DFT results

crystal  symmetry  system  experiment  method  remark  result
CoPt  P-3m1  -  CoPt (CuAu type, P4/mmm): saturation moment per atom 1 μB (0 K, ordered state)  DFT-r2SCAN  -  net magnetization 1.14 μ_B/atom
intermetallic Ta<sub>2</sub>Nb<sub>3</sub>Ru  Cmmm  (010) surface, 20.4 Å film  -  BEEF-vdW  -  average DOS within approximately ±0.2 eV of the Fermi level 0.818 states/eV per atom
intermetallic Mg<sub>2</sub>ScZn  I4/mmm  (100) surface, 6.8 Å film  -  r2SCAN+D3(BJ)  doubtful: it includes the strain energy of another functional's geometry  surface energy γ 1.33 J m⁻²
Zr3AlS  Cmcm  -  -  TM  -  average DOS within approximately ±0.4 eV of the Fermi level 0.689 states/eV per atom
strontium magnesium palladium silicide (Sr<sub>2</sub>MgPd<sub>4</sub>Si<sub>3</sub>)  P-4m2  Si-site Pb (4-fold site), 1 in 12  -  DFT-r2SCAN  -  average DOS within approximately ±0.4 eV of the Fermi level 0.483 states/eV per atom
Cl<sub>4</sub>Cs<sub>2</sub>F<sub>2</sub>Ge  I4/mmm  (100) surface, 7.0 Å film  -  DFT-HSE06  -  computed lowest direct bandgap 4.997 eV
EuAuZn2Ge  Fmm2  -  -  DFT-PBEsol  -  average DOS within approximately ±0.4 eV of the Fermi level 1.575 states/eV per atom; DOS spin polarization near E<sub>F</sub> 80.12 %; Voigt–Reuss–Hill shear modulus 36.37 GPa; VRH Young's modulus 95.25 GPa; largest atomic spin magnetic moment 6.724 Bohr magnetons; Poisson's ratio from the Hill-averaged bulk and shear moduli 0.310
YPtSn  P-62m  (10-10) surface, 12.9 Å film  -  DFT-HSE06  -  vacuum work function 3.22 eV
intermetallic Ta<sub>3</sub>Mo<sub>2</sub>Fe  P4/mmm  (110) surface, 6.7 Å film  -  DFT-HSE06  doubtful  largest atomic spin magnetic moment 2.881 Bohr magnetons
intermetallic CaMgIn  P4/nmm  -  -  MACE-MPA-0 (machine-learned potential)  without LO-TO splitting  highest optical phonon frequency at Γ 205 cm-1
intermetallic Ag<sub>2</sub>Cu<sub>2</sub>Al  P3m1  neutral Ag vacancy (next to 6 Ag and 6 Cu), 40-atom cell, from the pure elements  -  SevenNet-0 (machine-learned potential)  -  ΔE<sub>f</sub> 0.83 eV
Sn2BiSbSe5  Cm  (010) surface, 8.8 Å film  -  DFT-r2SCAN  -  average distance from each atom to its closest neighbor 2.724 Å; separation of the film's two opposite outermost atomic planes 5.823 Å; shortest interatomic distance 2.528 Å
F<sub>4</sub>H<sub>2</sub>K<sub>3</sub>Sc  C2/m  -  -  PET-MAD-S 1.6 (machine-learned potential)  -  Voigt–Reuss–Hill shear modulus 11.79 GPa; VRH Young's modulus 31.07 GPa; maximum phonon frequency at Γ (simulation cell) 1262 cm-1; Poisson's ratio from the Hill-averaged bulk and shear moduli 0.317; polycrystalline longitudinal elastic wave velocity v<sub>l</sub> 4.401 km s⁻¹; aggregate shear-wave velocity V<sub>S</sub> 2.276 km s⁻¹
Pt3S2Se2Te2  Cm  (010) surface, 5.8 Å film  -  DFT-HSE06  doubtful: it includes the strain energy of another functional's geometry  surface energy γ 0.87 J m⁻²
cesium rubidium iron fluoride (Cs<sub>2</sub>RbFeF<sub>6</sub>)  Fm-3m  -  -  DFT (LDA)  -  computed band gap 1.66 eV
Y4Ag3Ga  R-3m  neutral Y vacancy (next to 7 Ag and 1 Ga), 32-atom cell  -  DFT (LDA)  -  average DOS within approximately ±0.4 eV of the Fermi level 0.821 states/eV per atom
CO<sub>2</sub>Ti<sub>6</sub>  Pnnm  (001) surface, 8.9 Å film  -  DFT-HSE06  -  average DOS within approximately ±0.2 eV of the Fermi level 0.543 states/eV per atom
α-NiMoO4  C2/m  Ga substituting for Ni (site 1 of 2), 1 in 4  -  DFT-HSE06  doubtful: it includes the strain energy of another functional's geometry  substitution energy 0.64 eV
scandium tin lead sulfide (Sc<sub>6</sub>SnPbS)  P3m1  -  -  SCAN  doubtful: it includes the strain energy of another functional's geometry  formation energy referenced to the P-3m1 phases of Sc<sub>6</sub>Sn<sub>2</sub>S and Sc<sub>6</sub>Pb<sub>2</sub>S 0.429 meV per atom
intermetallic Au<sub>3</sub>Ag<sub>2</sub>In  P-6m2  neutral In vacancy, 24-atom cell  -  HSE12s  doubtful  average DOS within approximately ±0.4 eV of the Fermi level 0.280 states/eV per atom
molybdenum nitride (Mo<sub>2</sub>N<sub>3</sub>)  Cm  neutral N self-interstitial, 30-atom cell, N-rich  -  DFT-r2SCAN  -  ΔE<sub>f</sub> 3.72 eV
ZrMn6AlSn5  P-6m2  neutral Al-on-Sn antisite (site 3 of 4), 39-atom cell, from the pure elements  -  DFT (LDA)  doubtful: it includes the strain energy of another functional's geometry  ΔE<sub>f</sub> -0.01 eV
ZrAuIn  F-43m  (110) surface, 15.9 Å film  -  PET-MAD-S 1.6 (machine-learned potential)  -  surface energy γ 1.60 J m⁻²
intermetallic Co<sub>3</sub>Zn  R-3m  -  -  SevenNet-l3i5 (machine-learned potential)  without LO-TO splitting  highest optical phonon frequency at Γ 262 cm-1
intermetallic TaW<sub>2</sub>Mo  F-43m  (110) surface, 9.0 Å film  -  HLE17  doubtful  average DOS within approximately ±0.2 eV of the Fermi level 0.694 states/eV per atom
cesium potassium silver antimonide (Cs<sub>3</sub>K<sub>2</sub>AgSb<sub>2</sub>)  R-3m  Ag-site Cd, 1 in 4  -  DFT (LDA)  doubtful  M<sub>tot</sub> per cell 0.000 Bohr magnetons; largest atomic spin magnetic moment 0.000 Bohr magnetons
Ba6Mg6AsP5H6  P31m  -  -  PET-MAD-S 1.6 (machine-learned potential)  -  aggregate shear-wave velocity V<sub>S</sub> 2.627 km s⁻¹; θ<sub>D</sub> from the mean sound velocity 310.9 K
C<sub>4</sub>MoSiTi<sub>2</sub>  P3m1  neutral Ti-on-Mo antisite (site 2 of 2), 48-atom cell, from the pure elements  -  PET-OMAD-S (machine-learned potential)  -  ΔE<sub>f</sub> -1.34 eV
Cd3Hg2S4Se  I-4m2  -  -  DFT-HSE06  -  volume 26.3 Å3/atom
A15 Mo<sub>3</sub>Pt  Pm-3n  -  -  AM05  -  average DOS within approximately ±0.4 eV of the Fermi level 0.984 states/eV per atom
yttrium iridium silicide (YIrSi<sub>3</sub>)  I4mm  (100) surface, 8.3 Å film  -  r2SCAN+SOC  -  vacuum work function 4.28 eV
In<sub>2</sub>Sb<sub>4</sub>Te<sub>9</sub>  Cm  sheet, 2 layers  -  vdW-DF  doubtful  electron band mass 0.36 m0